delafossite AlCuO2 (R-3m), Rh-for-Al substitution, 1/7 substitution | r²SCAN | a 2.876 angstrom | unit cell dimension c 16.97 angstrom | mean distance between the dopant and its 6 nearest neighbours 2.033 angstrom | change in average atomic volume 2.410 %
ScCuGe (P31m), Sn substituting for Ge (next to 3 Cu and 6 Sc), 1 in 9 | r2SCAN+SOC | near-Fermi-level density of states (DOS, window half-width ≈ 0.4 eV) 0.201 states/eV per atom
monoclinic Al2Sn4Sr3 (C2/m), (010) facet, 4.5-Å-thick slab | r²SCAN | γ_surf 0.8 J/m2
tetragonal BaIn2IrPd (P4/nmm), (100) facet, 9.3-Å-thick slab | r²SCAN | near-Fermi-level density of states (DOS, window half-width ≈ 0.2 eV) 0.541 states/eV per atom
orthorhombic BiCuS2 (Fdd2), (100) facet, 5.7-Å-thick slab | PBEsol | calculated band-gap energy 0.0 eV; vs observed: bulk BiCuS2 (Pnma): band gap 1.65 eV (approximate value)
Lu5Si3 (P63/mcm), neutral Lu vacancy (8-fold site), 32-atom cell | r²SCAN | near-Fermi-level density of states (DOS, window half-width ≈ 0.4 eV) 0.426 states/eV per atom
orthorhombic Ga2O5Si (Cmcm) | r2SCAN+D4 | average electron effective mass 0.35 m_e
tetragonal CSb2Sc4 (I4/mmm), neutral interstitial H atom, supercell size: 35 atoms | r²SCAN | near-Fermi-level density of states (DOS, window half-width ≈ 0.4 eV) 0.679 states/eV per atom
AuCaGa, thin film exposing the (100) face, slab thickness of about 8 Å, indexed in the ordered cell, Ca atoms nearest the surface replaced with Sr | HSE06 | near-Fermi-level density of states (DOS, window half-width ≈ 0.2 eV) 0.436 states/eV per atom
YNi4Zn8 (C2/m), Pd substituting for Ni, 1 in 8 | r²SCAN | a 9.874 angstrom | unit-cell edge length b 8.502 angstrom | unit cell dimension c 5.033 angstrom | mean distance between the dopant and its 10 nearest neighbours 2.597 angstrom | change in average atomic volume 1.859 %
monoclinic ordered Ta2.5Nb1.5N3 (C2/m) | vdW-DF-cx | near-Fermi-level density of states (DOS, window half-width ≈ 0.4 eV) 0.351 states/eV per atom
orthorhombic Mn2O8WZr (Cmmm), (010) facet, 10.5-Å-thick slab | HISS (remark: not the ground state) | CBM depth below vacuum 5.2 eV
trigonal Br6CdCsY (P312), (11-20) facet, 10.7-Å-thick slab | PET-OMAD-S (machine-learned potential) | γ_surf 0.2 J/m2
hexagonal MoSiTa (P-62m) | PET-OMat-S (machine-learned potential) | volume per atom 15 Å3/atom
rhombohedral CoCu5Sn6 (R-3) | HSE06 | calculated band-gap energy 0.0 eV
tetragonal As2Cd (I4122), Mg-for-Cd substitution, 1/8 substitution | HSE12s | calculated largest eigenvalue gap in the neighborhood of the Fermi level 1.056 eV | calculated E_LUMO − E_HOMO 1.056 eV; vs observed: undoped As2Cd (tetragonal, I4122): band gap 1.0 eV
tetragonal CuRu2Ti3 (P4/mmm), neutral Cu-on-Ti antisite defect (next to 8 Ru), supercell size: 24 atoms | HSE06 | near-Fermi-level density of states (DOS, window half-width ≈ 0.4 eV) 0.510 states/eV per atom
hexagonal B6MgSc2 (P6/mmm) | AM05 | near-Fermi-level density of states (DOS, window half-width ≈ 0.4 eV) 0.247 states/eV per atom
orthorhombic MoReS8V2 (Pmm2), neutral S vacancy (next to 2 Mo and 1 V), 24-atom cell, μ_i = μ_i(pure element) | r²SCAN (remark: doubtful: it includes the strain energy of another functional's geometry) | formation energy 2.6 eV
orthorhombic Cu2NiO4 (Fddd), Pd-for-Ni substitution, 1/4 substitution | r²SCAN | near-Fermi-level density of states (DOS, window half-width ≈ 0.4 eV) 0.333 states/eV per atom | spin polarization P close to the Fermi level -58.96 % | M_tot per cell 7.997 μB | largest on-site spin moment 1.758 μB
orthorhombic CCrMn2 (Cmcm) | PBEsol+DMFT | largest long-lived d-shell local moment in the paramagnetic state 0.362 μB | maximum short-time (τ = 0) d-shell moment 1.972 μB | mass enhancement m*/m 1.411
CaLa4Te5 (I4/mmm) | PBEsol | lowest zone-center optical phonon frequency (negative if imaginary) 25.22 cm-1
CsAgTeS3 (P21/c), (001) surface, 8.2 Å film | HISS+SOC | VBM depth below vacuum 5.9 eV
chalcopyrite AlCuSe2, Ta-for-Cu substitution, 1/8 substitution | r²SCAN | a 5.647 angstrom | unit cell dimension c 11.04 angstrom | mean distance between the dopant and its 4 nearest neighbours 2.573 angstrom | change in average atomic volume 1.835 %